La2Au4AgGe3 [P-4m2] | HISS | mean density of states in a window of roughly ±0.4 eV centred on EF 0.328 states/eV per atom
IrGe4 [P3121] | HSE03 | mean density of states in a window of roughly ±0.4 eV centred on EF 0.194 states/eV per atom
Nb2Ru3In [P4/mmm], Ru_In^× defect, cell size N_atoms = 24 | BEEF-vdW | mean density of states in a window of roughly ±0.4 eV centred on EF 0.920 states/eV per atom
Au2CuIn2Sn [P-4m2], Pt substituting for Cu, 1 in 4 | HSE | mean density of states in a window of roughly ±0.4 eV centred on EF 0.326 states/eV per atom
Hf2Ta4NbC7 [I4mm], B_C defect (site 7 of 7), doped with 14.3% boron | TPSS | mean density of states in a window of roughly ±0.4 eV centred on EF 0.294 states/eV per atom
Nb2PtSi2 [P4/mbm], neutral Si-on-Pt antisite, 30-atom cell | rev-vdW-DF2 | mean density of states in a window of roughly ±0.4 eV centred on EF 0.555 states/eV per atom
PtCuAl6 [P4/mmm] | GGA-PBEsol | mean density of states in a window of roughly ±0.4 eV centred on EF 0.359 states/eV per atom
Al3Ga3As2Sb4 [C222] | HSE12s | mean density of states in a window of roughly ±0.4 eV centred on EF 0.311 states/eV per atom
Nb2Cu3Al [P63/mmc] | HSE | mean density of states in a window of roughly ±0.4 eV centred on EF 0.548 states/eV per atom | spin polarisation of the electronic states near the Fermi level -45.94 % | maximum spin magnetic moment on a single atom 0.694 μ_B
ZrNi3Ge2Si2 [Pm], neutral Ge vacancy (6-fold site), 32-atom cell | GGA-PBEsol | mean density of states in a window of roughly ±0.4 eV centred on EF 0.483 states/eV per atom
LaIr2Ge [I41/amd], V_Ir^× defect (site 2 of 3), cell size N_atoms = 32 | r²SCAN | mean density of states in a window of roughly ±0.4 eV centred on EF 0.434 states/eV per atom
MnCo3Se4 [P-43m] | DFT-LDA | mean density of states in a window of roughly ±0.4 eV centred on EF 0.877 states/eV per atom | spin polarisation of the electronic states near the Fermi level -1.58 % | maximum spin magnetic moment on a single atom 1.764 μ_B
Mg2Ti3AlS8 [R-3m], neutral Ti vacancy, 28-atom cell | GGA-PBEsol | mean density of states in a window of roughly ±0.4 eV centred on EF 0.386 states/eV per atom | net μ_spin per cell 0.000 μ_B | maximum spin magnetic moment on a single atom 0.000 μ_B
PdCo2Sn4 [P-1] | r²SCAN | mean density of states in a window of roughly ±0.4 eV centred on EF 0.684 states/eV per atom
YAg2Si2 [I4/mmm], Sr substituting for Y, 1 in 5 | r²SCAN+rVV10 | mean density of states in a window of roughly ±0.4 eV centred on EF 0.224 states/eV per atom
Mo3Al8 [C2/m], Ag_Al defect (site 4 of 4), 1 of 24 replaced | r²SCAN | mean density of states in a window of roughly ±0.4 eV centred on EF 0.287 states/eV per atom